Formula; System; Theory; Remark; Segregation energy from layer 9 to layer 4 (beneath a dimer row), negative if favorable [eV]
bare Si(001)-2×1 surface; neutral Ga atom on Si's site, 2.36 nm² surface cell; HSE06-D3(BJ)//r²SCAN+rVV10; "r2SCAN+rVV10 missed its lab check; includes a rearrangement of the surface; its electronic state is in doubt; may include the trapping of the dopant's carrier"; -0.35